Computed values

Na$_{2}$MoO$_{4}$ [Fd-3m, No. 227], gap: G0W0 | G0W0 from r2SCAN | theoretical lowest direct QP bandgap (G0W0, before subtracting the exciton binding energy): 7.51 eV